DFT results

crystal & symmetry & system & method & result \\
\hline
tetragonal BeI$_2$Cl$_4$ & P$\bar{4}$ & - & r²SCAN & principal component of the electric field gradient at the iodine nucleus 199.02 10²¹ V/m²; EFG asymmetry parameter η at I 0.00; frequency of the upper ¹²⁷I NQR line 993.3 MHz \\
α-LiIO$_3$ & - & - & r2SCAN+D4 & principal component of the electric field gradient at the iodine nucleus -55.01 10²¹ V/m²; EFG asymmetry parameter η at I 0.00; frequency of the upper ¹²⁷I NQR line 274.5 MHz \\
rhombohedral CsICl$_2$ & R$\bar{3}$m & - & r2SCAN+rVV10 & principal component of the electric field gradient at the iodine nucleus 176.03 10²¹ V/m²; EFG asymmetry parameter η at I 0.00; frequency of the upper ¹²⁷I NQR line 878.5 MHz \\
monoclinic SnHSI & C2/m & - & r²SCAN & principal component of the electric field gradient at the iodine nucleus 26.23 10²¹ V/m²; EFG asymmetry parameter η at I 0.29; frequency of the upper ¹²⁷I NQR line 128.8 MHz \\
monoclinic SnI$_2$Cl$_6$ & Cm & - & r²SCAN & principal component of the electric field gradient at the iodine nucleus 192.89 10²¹ V/m²; EFG asymmetry parameter η at I 0.03; frequency of the upper ¹²⁷I NQR line 962.5 MHz \\
monoclinic IBrCl & P2$_1$/c & - & r2SCAN+rVV10 & principal component of the electric field gradient at the iodine nucleus 184.68 10²¹ V/m²; EFG asymmetry parameter η at I 0.08; frequency of the upper ¹²⁷I NQR line 920.6 MHz \\
cubic SnI$_4$ & P$\bar{4}$3m & - & r²SCAN & principal component of the electric field gradient at the iodine nucleus 88.26 10²¹ V/m²; EFG asymmetry parameter η at I 0.00; frequency of the upper ¹²⁷I NQR line 440.5 MHz \\
tetragonal AuI & P4$_2$/ncm & - & r2SCAN+rVV10 & principal component of the electric field gradient at the iodine nucleus -57.09 10²¹ V/m²; EFG asymmetry parameter η at I 0.74; frequency of the upper ¹²⁷I NQR line 262.5 MHz \\
TaIO2F4 & C2 & - & r2SCAN+D4 & principal component of the electric field gradient at the iodine nucleus -201.18 10²¹ V/m²; EFG asymmetry parameter η at I 0.20; frequency of the upper ¹²⁷I NQR line 996.5 MHz \\
orthorhombic H$_5$IO$_3$ & Pna2$_1$ & - & r2SCAN+D4 & principal component of the electric field gradient at the iodine nucleus 196.27 10²¹ V/m²; EFG asymmetry parameter η at I 0.01; frequency of the upper ¹²⁷I NQR line 979.5 MHz \\
rhombohedral CsIBr$_2$ & R$\bar{3}$m & - & r²SCAN & principal component of the electric field gradient at the iodine nucleus 164.28 10²¹ V/m²; EFG asymmetry parameter η at I 0.00; frequency of the upper ¹²⁷I NQR line 819.9 MHz \\
monoclinic KCsI$_2$F$_4$ & C2/m & - & r2SCAN+rVV10 & principal component of the electric field gradient at the iodine nucleus 205.19 10²¹ V/m²; EFG asymmetry parameter η at I 0.01; frequency of the upper ¹²⁷I NQR line 1024.0 MHz \\
tetragonal Te$_4$I$_4$Br$_4$ & I$\bar{4}$ & - & r2SCAN+D4 & principal component of the electric field gradient at the iodine nucleus 124.49 10²¹ V/m²; EFG asymmetry parameter η at I 0.06; frequency of the upper ¹²⁷I NQR line 620.8 MHz \\
orthorhombic GeH$_2$I$_2$ & Fmm2 & - & r2SCAN+rVV10 & principal component of the electric field gradient at the iodine nucleus 77.59 10²¹ V/m²; EFG asymmetry parameter η at I 0.14; frequency of the upper ¹²⁷I NQR line 385.7 MHz \\
IrI₄F₂ & I4/mmm & element: I & r²SCAN & principal component of the electric field gradient at the iodine nucleus -79.35 10²¹ V/m²; EFG asymmetry parameter η at I 0.48; magnitude of e²Qq/h for ¹²⁷I 1320.1 MHz; frequency of the upper ¹²⁷I NQR line 380.1 MHz \\
tetragonal InI$_2$Cl & I4/mmm & - & r2SCAN+rVV10 & principal component of the electric field gradient at the iodine nucleus 87.84 10²¹ V/m²; EFG asymmetry parameter η at I 0.00; frequency of the upper ¹²⁷I NQR line 438.4 MHz \\
orthorhombic H$_3$ClI$_2$ & Cmc2$_1$ & - & r2SCAN+rVV10 & principal component of the electric field gradient at the iodine nucleus 85.90 10²¹ V/m²; EFG asymmetry parameter η at I 0.23; frequency of the upper ¹²⁷I NQR line 424.2 MHz \\
(HBr)(HI)2 & Cmc21 & - & r2SCAN+rVV10 & principal component of the electric field gradient at the iodine nucleus 86.04 10²¹ V/m²; EFG asymmetry parameter η at I 0.23; frequency of the upper ¹²⁷I NQR line 424.8 MHz \\
orthorhombic TaI$_2$ClF$_6$ & P2$_1$2$_1$2 & - & r²SCAN & principal component of the electric field gradient at the iodine nucleus 211.44 10²¹ V/m²; EFG asymmetry parameter η at I 0.05; frequency of the upper ¹²⁷I NQR line 1054.6 MHz \\
monoclinic TeICl & P2$_1$/m & - & r2SCAN+D4 & principal component of the electric field gradient at the iodine nucleus 105.79 10²¹ V/m²; EFG asymmetry parameter η at I 0.03; frequency of the upper ¹²⁷I NQR line 527.9 MHz \\
TaICl6 & C2 & - & r²SCAN & principal component of the electric field gradient at the iodine nucleus 192.69 10²¹ V/m²; EFG asymmetry parameter η at I 0.00; frequency of the upper ¹²⁷I NQR line 961.7 MHz \\